DFT results

SnGeSi10 in P3m1
functional: GFN1-xTB (tight binding)
min. optical phonon freq. at Γ (imag. as negative): 35.75 1/cm

ZrGe₄SiN₈ in I4̄
functional: PET-OMat-S (machine-learned potential)
min. optical phonon freq. at Γ (imag. as negative): 65.74 1/cm

Na3ScCl6 in R3
functional: PET-OMat-S (machine-learned potential)
min. optical phonon freq. at Γ (imag. as negative): 70.99 1/cm

ZnHgSSe in P3m1
functional: r²SCAN
min. optical phonon freq. at Γ (imag. as negative): 34.63 1/cm

AgTl₅ in I4/mcm
functional: r²SCAN
min. optical phonon freq. at Γ (imag. as negative): 16.75 1/cm

Ta₅C₃As₂ in R3̄m
functional: PET-OMat-S (machine-learned potential)
min. optical phonon freq. at Γ (imag. as negative): 66.59 1/cm

Pt₂NbGe₂ in I4/mmm
functional: GGA-PBEsol
min. optical phonon freq. at Γ (imag. as negative): -51.52 1/cm

Ba₆IrO in P3̄1m
functional: GGA-PBEsol
min. optical phonon freq. at Γ (imag. as negative): 30.89 1/cm